{"compound": "Ca2SnO4", "space_group": "Pbam", "system": "P substituting for Sn, 1 in 4", "method": "MACE-MPA-0 (machine-learned potential)", "ΔE_sub [eV]": 1.0}
{"compound": "D03-ordered Fe3Al", "system": "point defect Au_Al, 1 of 8 replaced", "method": "PBEsol", "ΔE_sub [eV]": 1.9}
{"compound": "La2PdCu3Al4", "space_group": "P-4m2", "system": "point defect Si_Al (site 1 of 3), 1 of 16 replaced", "method": "HSE06", "remark": "doubtful: it includes the strain energy of another functional's geometry", "ΔE_sub [eV]": -0.2}
{"compound": "Nb3Te", "space_group": "Pm-3n", "system": "P substituting for Te, 1 in 8", "method": "r2SCAN", "ΔE_sub [eV]": -0.9}